Simulation summary

formula & symmetry & method & net moment [μB per atom] \\
\hline
hexagonal C2 Hf3 Rh1 & No. 194 & r2SCAN & 0.00 \\
B2 TiTc & - & r2SCAN & 0.00 \\
tetragonal Ir2 Si1 Zn1 & No. 123 & r2SCAN & 0.00 \\
hexagonal Hf4 In1 N3 & No. 194 & r2SCAN & 0.00 \\
rhombohedral C2 Ca1 Cd1 O6 & No. 148 & r2SCAN & 0.00 \\
monoclinic N4 Y1 Zr4 & No. 12 & r2SCAN & 0.00 \\
monoclinic B2 Co1 Fe1 & No. 11 & r2SCAN & 0.00 \\
B33 nickel titanium & - & r2SCAN & 0.00 \\
tetragonal Ge2 La1 Tc2 & No. 139 & r2SCAN & 0.48 \\
PbSb2O6-type strontium metaantimonate & No. 162 & r2SCAN & 0.00 \\
hexagonal Bi2 Ga1 La1 & No. 191 & r2SCAN+rVV10 & 0.00 \\
monoclinic Ge1 Ra1 S3 & No. 14 & r2SCAN+rVV10 & 0.00 \\